Simulation summary

We ran DFT-LDA on Ti2VSi3 (Amm2) (remark: doubtful: it includes the strain energy of another functional's geometry) and found that its formation enthalpy is -0.56 eV per atom. When monoclinic Ba<sub>2</sub>AlSnAs (barium aluminum tin arsenide) (P2<sub>1</sub>/m, monoclinic) is calculated with DFT (PBEsol), the formation enthalpy is -0.73 eV per atom.